| formula | space group | case | method | remark | result |
|---|---|---|---|---|---|
| monoclinic ordered Sc₀.₁₂₅Ga₀.₆₂₅Al₀.₂₅N | Cm | point defect Si_{Ga} (site 5 of 5), substituted fraction x = 1/10 | SevenNet-0 (machine-learned potential) | - | ΔE_sub -1.02 eV |
| RbAgO2 | Cmcm | (100) surface, 7.0 Å film | r²SCAN | - | ionization potential 4.12 eV |
| orthorhombic Cs₂TlSb | Imm2 | (100)-oriented surface, 9.2 Å thick layer | HSE06 | - | calculated bandgap energy 1.14 eV |
| trigonal Cd₂OS | P3m1 | neutral point defect Va_{Cd} (next to 3 O and 1 S), supercell size: 36 atoms, reference: pure elements | GGA-PBEsol | doubtful | formation energy 3.42 eV |
| monoclinic MgPbSSe | P2/m | neutral point defect Pb_{S}, 32-atom supercell | PBEsol+SOC | - | total magnetic moment per cell 0.090 μ_B; largest single-site spin moment (m_max) 0.015 μ_B |
| monoclinic RuInO₄ | P2/c | (010)-oriented surface, 11.4 Å thick layer | optB88-vdW | not the ground state | net magnetization 0.33 Bohr magnetons per atom |
| trigonal MoP | P3m1 | point defect As_{Mo}, substituted fraction x = 1/18 | r²SCAN+SOC | - | electronic DOS in a window of about ±0.4 eV centered on the Fermi energy 0.395 states/eV per atom |
| tetragonal CoPdNi₂ | P4/mmm | - | GGA-PBEsol | - | net magnetization 0.80 Bohr magnetons per atom |
| orthorhombic LaFeSi₂ | Cmcm | (100)-oriented surface, 8.2 Å thick layer | GGA-PBEsol | - | electronic DOS in a window of about ±0.2 eV centered on the Fermi energy 0.748 states/eV per atom; spin polarization near the Fermi level -64.19 %; largest single-site spin moment (m_max) 1.174 μ_B |
| orthorhombic Si₄C₃Ge | Pmc2₁ | neutral point defect Ge_{Si} (next to 2 C), 32-atom supercell | HSE06 | - | calculated largest gap near EF 1.253 eV; calculated energy of the lowest unoccupied state relative to the highest occupied state 1.253 eV |
| In₂AuCoSb₂ | - | (11-20) film, around 9 Å in thickness, indices relative to the ordered structure's axes | r²SCAN | - | work function φ 4.56 eV |
| hexagonal Mg₃Rh₂PdIn₃ | P-62m | neutral point defect Pd_{In}, supercell size: 27 atoms, reference: pure elements | LDA | doubtful: it includes the strain energy of another functional's geometry | formation energy 0.36 eV |